Calculated properties

| compound | space group | case | method | defect's formation energy in mid-gap, under the growth that favours it [eV] |
|---|---|---|---|---|
| BiTaO4 | Pnna | Sb on Bi's site | the study of a defect (r²SCAN, against HSE06's band edges) | -0.16 |